r2SCAN meta-GGA run on PdPt3Si4 [P-1], -3% uniaxial strain along [100] finished: average volume per atom = 14.8 Å^3/atom
WC run on Cd3STe2 [Imm2] finished: average volume per atom = 30.9 Å^3/atom
r2SCAN meta-GGA run on monoclinic Sn3Ge7Pb2 [Cm] finished: average volume per atom = 28.7 Å^3/atom
HSE06 hybrid DFT run on orthorhombic CaCd2SSe2 [Imm2] finished: average volume per atom = 29.7 Å^3/atom
DFT (PBEsol) run on rhombohedral potassium lithium strontium phosphide K2Li2SrP2 [R-3m], ε_biax = -2% in the (0001) plane finished: average volume per atom = 28.8 Å^3/atom
DFT (PBEsol) run on Mg2Ti4CN [P-3m1], -3% uniaxial strain along [0001] finished: average volume per atom = 14.4 Å^3/atom
MACE-MPA-0 (machine-learned potential) run on monoclinic rubidium ruthenium sulfide RbRuS2 [C2/c], at 1.5 gigapascals finished: average volume per atom = 25.5 Å^3/atom
MACE-MPA-0 (machine-learned potential) run on CaFe2B2 [I4/mmm], at 2 GPa finished: average volume per atom = 12.5 Å^3/atom
SevenNet-0 (machine-learned potential) run on tetragonal Sn2SO5 [P-421c] finished: average volume per atom = 18.1 Å^3/atom
DFT (PBEsol) run on tetragonal uranium nickel phosphide UNiP2 [P4/nmm], ε_biax = +1% in the (001) plane finished: average volume per atom = 15.4 Å^3/atom
HSE06 hybrid DFT run on CaGa2Se2Te2 [Cccm], +1.2% biaxial strain in the (001) plane finished: average volume per atom = 29.4 Å^3/atom
DFT (PBEsol) run on orthorhombic Li2CdGeSe2Te2 [Aem2] finished: average volume per atom = 27.4 Å^3/atom
SevenNet-l3i5 (machine-learned potential) run on orthorhombic magnesium lead sulfide MgPbS2 [Pmc21] finished: average volume per atom = 28.1 Å^3/atom
MACE-MPA-0 (machine-learned potential) run on B2 CuZr, +3% uniaxial deformation along [111] finished: average volume per atom = 17.7 Å^3/atom
SevenNet-0 (machine-learned potential) run on trigonal barium manganese oxide BaMnO2 [P3121] finished: average volume per atom = 18.6 Å^3/atom
SG4 run on monoclinic scandium thallium indium selenide Sc2TlInSe4 [P2/m] finished: average volume per atom = 24.5 Å^3/atom